| formula | case | functional | remark | result |
|---|---|---|---|---|
| bare TiN(100) | reaction [C4H10O3P]* + Mo(CO)6 → [C4H10O3P]Mo(CO)5* + CO at a full inhibitor layer of butylphosphonic acid (bound by BuPO3H2 → PC4H10O3* + ½ H2; 5.6 per nm²), less one molecule per cell,, 1.78 nm² cell | r2SCAN+rVV10 | not checked against measurements; from a constrained structure, not a true saddle; its electronic state is in doubt | activation barrier relative to the adsorbed state 3.83 eV |
| amorphous Al2O3 with 7.2 F per nm² | reaction Hf(OtBu)4 → Hf(OtBu)3* + OtBu* (Hf(OtBu)4 = tetrakis(tert-butoxo)hafnium), 2.22 nm² cell | rev-vdW-DF2//r2SCAN+rVV10 | not checked against measurements; one patch of a glass that a learned potential made; the slab has a lower form | reaction energy to the adsorbed products, relative to the separated reactants -3.42 eV |
| a-SiO2 with an OH site density of 4.1 sites/nm² | reaction O-[C3H9Si]* + Ni(dmap)2 → O-Ni(dmap)* + [C3H9Si]dmap (Ni(dmap)2 = bis(1-dimethylamino-2-propoxo)nickel) at a full inhibitor layer of (dimethylamino)trimethylsilane (bound by SiMe3(NMe2) + H* → SiC3H9* + C2H7N; 2.8 per nm²), less one molecule per cell,, in-plane cell area 1.45 nm² | optB88-vdW//r2SCAN+rVV10 | not checked against measurements; its electronic state is in doubt; one patch of a glass that a learned potential made; the slab has a lower form | reaction energy to the adsorbed products, relative to the separated reactants 1.23 eV |
| β-Si3N4(0001) with 6.0 Si-H/nm² and 6.0 NH/nm² | reaction Ru(dmbd)(CO)3 → Ru(dmbd)(CO)2* + CO (Ru(dmbd)(CO)3 = tricarbonyl(2,3-dimethylbutadiene)ruthenium), in-plane cell area 1.50 nm² | r2SCAN+rVV10 | - | r(Ru–N) for the bond formed, product structure 2.42 Å |
| pristine Ru(0001) | dimethylbis(methylcyclopentadienyl)hafnium adsorbed on a full inhibitor layer of aniline (bound by aniline → C6H6N* + ½ H2; 1.9 per nm²), less one molecule per cell,, 1.57 nm² slab cell, gas phase at 10 Pa | transition-state theory on optB88-vdW//r2SCAN+rVV10 | not checked against measurements; with estimated vibrations | log10 θ_mol,eq (fractional, non-reactive) at 250 °C -0.2 |
| a-HfO2 with an OH site density of 6.7 sites/nm² | reaction HfCl4 → HfCl3* + Cl* at a full inhibitor layer of imidazole (bound by imidazole + OH* → C3H3N2* + H2O; 3.3 per nm²), 1.19 nm² slab cell, gas phase at 10 Pa | transition-state theory on HSE06-D3(BJ)//r2SCAN+rVV10 | not checked against measurements; from a constrained structure, not a true saddle; one patch of a glass that a learned potential made; with estimated vibrations | log10 of the rate constant from the adsorbed state in s⁻¹ at 250 °C 4.1 |
| NH2- and H-passivated Si(100)-(2×1) with one of each on every dimer and the NH2 groups lined up on a single side of the row | reaction N-H* + Ru(EtCp)2 → N-Ru(EtCp)* + EtCpH (Ru(EtCp)2 = bis(ethylcyclopentadienyl)ruthenium) at a full inhibitor layer of butanethiol (bound by BuSH + NH2* → C4H9S* + NH3; 3.4 per nm²), less one molecule per cell,, 1.18 nm² slab cell, gas phase at 10 Pa | transition-state theory on r2SCAN+rVV10 | not checked against measurements; crowded by its periodic images; with estimated vibrations | log10 of the prefactor of the reaction from the adsorbed state in s⁻¹ at 250 °C 11.1; log10 of the rate constant from the adsorbed state in s⁻¹ at 250 °C -21.5 |
| bare Pt(111) | MoO2Cl2 adsorbed on a full inhibitor layer of butanal (bound by butanal → C4H7O* + ½ H2; 5.4 per nm²), less one molecule per cell,, 1.67 nm² cell | rev-vdW-DF2//r2SCAN+rVV10 | not checked against measurements; it binds more strongly between the inhibitors; the reference layer relaxed to a lower form | non-dissociative adsorption energy (negative if bound) -0.31 eV |
| amorphous MoO3 with an OH density of 4.1 nm⁻², as a model of native Mo oxide | reaction O-H* + MoCl5 → O-MoCl4* + HCl at a full inhibitor layer of bis(dimethylamino)dimethylsilane (bound by SiMe2(NMe2)2 + H* → SiC4H12N* + C2H7N; 2.0 per nm²), 1.46 nm² slab cell, gas phase at 10 Pa | transition-state theory on optB88-vdW//r2SCAN+rVV10 | not checked against measurements; from a constrained structure, not a true saddle; its electronic state is in doubt; one patch of a glass that a learned potential made; with estimated vibrations | lg(k_rev/s⁻¹), T = 400 °C 9.5; lg of the reactive collision probability at the surface at 400 °C -2.3 |
| GaN(0001) with three OH and one H2O per four surface Ga atoms | reaction Mo(CO)6 → Mo(CO)5* + CO, 1.05 nm² slab cell, gas phase at 10 Pa | transition-state theory on optB88-vdW//r2SCAN+rVV10 | not checked against measurements; the polar slab has an unscreened field; the slab has a lower form | Ea for desorption of the gaseous product (Arrhenius, 250 °C) 0.15 eV; 250 °C desorption rate constant of the gaseous product, as log10(k/s⁻¹) 12.4 |
| OH-terminated disordered RuO2 layer on Ru(0001) at 3.8 OH/nm², modelling native ruthenium oxide | tetrakis(dimethylamido)hafnium adsorbed on a full inhibitor layer of acetylacetone (enol) (bound by Hacac + OH* → C5H7O2* + H2O; 2.5 per nm²), in-plane cell area 1.57 nm² | optB88-vdW//r2SCAN+rVV10 | not checked against measurements; its electronic state is in doubt; one patch of a glass that a learned potential made | non-dissociative adsorption energy (negative if bound) -1.72 eV |
| pristine Cu(111) | bis(ethylcyclopentadienyl)ruthenium adsorbed on a full inhibitor layer of butyl(dimethylamino)dimethylsilane (bound by SiMe2(nBu)(NMe2) → SiC8H20N* + ½ H2; 1.3 per nm²), less one molecule per cell,, 1.48 nm² slab cell, gas phase at 10 Pa | transition-state theory on r2SCAN+rVV10 | not checked against measurements; with estimated vibrations | log10 θ_mol,eq (fractional, non-reactive) at 250 °C -4.4 |
| bare NiSi(010) surface, indexed in Pnma with b as the shortest axis | reaction HfCp(NMe2)3 → C11H22HfN3* + H* (by C-H scission; HfCp(NMe2)3 = (cyclopentadienyl)tris(dimethylamido)hafnium), 1.13 nm² slab cell, gas phase at 10 Pa | transition-state theory on optB88-vdW//r2SCAN+rVV10 | r2SCAN+rVV10 missed its lab check on sticking probabilities; crowded by its periodic images; the slab has a lower form | Arrhenius activation energy Ea with the adsorbed state as initial state, T = 250 °C 1.27 eV; log10 of the rate constant from the adsorbed state in s⁻¹ at 250 °C -1.2; lg(k_rev/s⁻¹), T = 250 °C 8.6; lg of the reactive collision probability at the surface at 250 °C -6.3 |
| bare W(110) | reaction Hf(MeCp)2Me(OMe) → Hf(MeCp)2(OMe)* + Me* (Hf(MeCp)2Me(OMe) = methoxo(methyl)bis(methylcyclopentadienyl)hafnium) at a full inhibitor layer of aniline (bound by aniline → C6H6N* + ½ H2; 2.7 per nm²), less one molecule per cell,, 1.48 nm² cell, gas at 10 Pa | transition-state theory on optB88-vdW//r2SCAN+rVV10 | not checked against measurements; a lower path may exist; a product has no bond to the surface, and might desorb; an unconfirmed saddle; with estimated vibrations | lg(k_rev/s⁻¹), T = 250 °C 6.5 |
| pristine Mo(110) | reaction MoCl5 → MoCl4* + Cl* at a full inhibitor layer of pinacolborane (bound by HBpin → BC6H12O2* + ½ H2; 2.6 per nm²), less one molecule per cell,, 1.54 nm² slab cell, gas phase at 10 Pa | transition-state theory on rev-vdW-DF2//r2SCAN+rVV10 | not checked against measurements; an upper limit; its electronic state is in doubt; other bonds change too; with estimated vibrations | lg(r_net / s⁻¹) per site, competing pathways excluded, T = 250 °C 4.1; lg(r_net / s⁻¹) per site, competing pathways excluded, T = 400 °C 4.1; lg(r_net / s⁻¹) per site, competing pathways excluded, T = 550 °C 4.0 |
| amorphous Ta2O5 with 4.7 OH per nm², carrying the product of O-H* + Ru(EtCp)(dmpd) → O-Ru(EtCp)* + Hdmpd | reaction Ru(EtCp)* + H2 → RuH* + EtCpH, 1.27 nm² cell | optB88-vdW//r2SCAN+rVV10 | not checked against measurements; a structure isn't fully relaxed; one patch of a glass that a learned potential made; the precursor's own reaction is doubtful; the slab has a lower form | energy of the separated products relative to the separated reactants 4.05 eV |